Calculated properties

| compound | symmetry | case | theory | remark | result | measured |
|---|---|---|---|---|---|---|
| InAl2Sb3 | P3m1 | - | WC | - | atomic volume 30.7 Å3/atom | - |
| BiVBr6 | - | ultrathin sheet, uniaxial Δa/a0 = +2%, with a the shortest lattice vector | DFT (PBEsol) | - | net spin moment 0.25 μB/atom | - |
| CrN | P63/mmc | - | PBE+SOC | - | D(E) averaged from about 0.2 eV below to about 0.2 eV above EF 0.652 states/eV per atom | - |
| WSnS4 | I-4 | - | DFT (PBE) | - | ΔHf -0.34 eV atom⁻¹ | - |
| HfGeSi4N8 | R3m | - | DFT (PBE) | - | mass density 5.850 g/cm3; average nearest-neighbor distance ⟨dNN⟩ 1.872 Å; a 5.725 Å; ⟨dNN⟩ (Hf site, 6-fold coordination) 2.097 Å | - |
| marcasite-type OsP2 | Pnnm | under uniaxial strain of +0.8% in the [010] direction | GW (G0W0@PBE) | - | calculated minimum vertical band gap 1.030 eV | - |
| Zn4InGaO7 | P63/mmc | - | DFT (PBE) | - | atomic volume 12.3 Å3/atom | - |
| ZrCrN2 | P4/mmm | - | revPBE | - | net spin moment 0.72 μB/atom | - |
| Ce4AuPdCu2 | Pmmm | pressure: 3 GPa | MACE-MPA-0 (machine-learned potential) | - | atomic volume 20.6 Å3/atom | - |
| Zn2SSe | P3m1 | - | PBE0@PBE | - | calculated minimum vertical band gap 3.057 eV | - |
| Sc2TiS4Cl2 | I4/mmm | - | DFT (PBE) | - | atomic volume 28.9 Å3/atom | - |
| MoW3Te8 | - | ultrathin sheet | LDA+SOC | - | electron affinity (EA) 3.84 eV | - |
| Mg10GeBi | C2 | pressure: 1.5 GPa | r²SCAN+D3(BJ) | - | calculated energy gap 0.00 eV | - |
| Ca2Mg2OF6 | Pmmn | - | SevenNet-l3i5 (machine-learned potential) | - | ΔHf -3.52 eV atom⁻¹ | - |
| HfZr4N5 | R-3m | - | optB88-vdW | - | D(E) averaged from about 0.2 eV below to about 0.2 eV above EF 0.352 states/eV per atom | - |
| B3 BeSe | - | +3% [110]/[001] shear strain | r²SCANh | - | calculated energy gap 3.48 eV | unstrained BeSe (F-43m): band gap = 4.0 eV |
| TaNbAsP | Imm2 | at 5 GPa | DFT (PBE) | - | D(E) averaged from about 0.2 eV below to about 0.2 eV above EF 0.164 states/eV per atom | - |
| Mn2PtCo | C2/m | pressure: 7.5 GPa | WC | - | D(E) averaged from about 0.2 eV below to about 0.2 eV above EF 1.412 states/eV per atom; average electron speed at the Fermi level 2.718 10⁵ m/s | - |
| CaPbZr2O6 | P4/mmm | - | PW91 | doubtful: it includes the strain energy of another functional's geometry | ΔHf -2.92 eV atom⁻¹ | - |
| Ga3AlAs4 | P3m1 | +3.6% uniaxial strain along [0001] | PBE0 | - | calculated energy gap 1.73 eV | Ga0.75Al0.25As (alloy, F-43m): band gap = 1.81 eV (film, 300 K, direct, reflectivity) |
| Pb3S2Se | P-3m1 | under uniaxial strain of +1.5% in the [11-20] direction | DFT (PBEsol) | - | average transverse strain -0.473 % | - |
| Mg6STe5 | Cm | - | DFT (PBE) | - | mass density 3.498 g/cm3; average nearest-neighbor distance ⟨dNN⟩ 2.698 Å; a 16.61 Å; unit-cell parameter b 4.510 Å; cell length c 10.71 Å; lattice angle β of the conventional cell 105.2 ° | - |
| Mo4Mn2B | Fd-3m | - | DFT (PBE) | - | net spin moment 0.38 μB/atom | - |
| HfSi3CGe3 | Pmm2 | biaxially strained by -2% in the (100) plane | DFT (PBEsol) | - | atomic volume 18.8 Å3/atom | - |